DFT results

Q: What does DFT (PBEsol) give for trigonal ZnAgLaAs2 (P3m1) (+3.6% shear strain between [1-100] and [0001])?
A: The calculated smallest direct gap is 0.381 eV.

Task: estimate the HSE06@PBE result for orthorhombic ordered WS0.5Se1.5 (Pmn2_1) (+5.4% shear strain between [100] and [010]).
Answer: calculated smallest direct gap 1.677 eV

Experimentally, unstrained SiC (3C, F-43m) has a smallest direct gap of 6.0 eV (298 K).
Task: estimate the HSE06@PBE result for 8H-SiC (P63mc) (-0.8% biaxial strain in the (0001) plane).
Answer: calculated smallest direct gap 3.883 eV

Q: What does DFT (PBEsol) give for trigonal LuYO3 (P3m1)?
A: The calculated smallest direct gap is 4.210 eV.